Calculated properties

With HSE06 on r2SCAN+rVV10 geometries, we obtain for w-GaN:In with In at 33.3% of cation sites (stress-free, one quasi-random Ga32In16N48 cell, uniform polarization reversal through the layered hexagonal structure) (remark: not checked against measurements) a ferroelectric switching barrier of 428.8 meV per formula unit.
Calculations on Li on Ga's site in β-Ga2O3 (space group C2/m) (on the Ga site with 4 O neighbours at a mean 1.84 Å, net spin 3 μB at charge +1 and 2 μB at charge 0, in a metastable form at charge 0) with DD-r2SCAN (remark: the spin is unsure; the host also self-traps holes; from an extrapolated curve; such barriers missed their lab check, and real ones can be far lower) yield a hole capture barrier Eb (classical, CCD, initial charge state q = 0) of 0.07 eV.
Calculations on In on Ba's site in rhombohedral BaTiO3 (space group R3m) with HSE (remark: a charge may not be stable; the host's gap is unsure; this method missed its lab check) yield a donor level (+/0) above Ev of 2.78 eV, a donor level (+/0) below Ec of 1.51 eV, an acceptor level (0/−) above Ev of 2.87 eV and an acceptor level (0/−) below Ec of 1.41 eV.
With B2GP-PLYP-D3(BJ)//ωB97X-D3(BJ), we obtain for the reaction SiHBr2I(g) → SiBr2I(g) + H(g) (remark: not checked against measurements) a bond dissociation energy D_0 of 3.54 eV.